| compound | theory | remark | ideal fracture energy referenced to plain, relaxed crystal surfaces [J/m²] | work of separation of the perfect crystal along the grain boundary planes [J/m²] |
|---|---|---|---|---|
| Σ27 (115)[1-10] symmetric tilt grain boundary in diamond-cubic Ge | r2SCAN | not checked against measurements | 2.21 | 2.64 |
| Σ3 [11̄0] asymmetric tilt grain boundary with boundary planes (778̄) and (1̄1̄4) in bcc Ta | r2SCAN | not checked against measurements | 5.34 | 5.87 |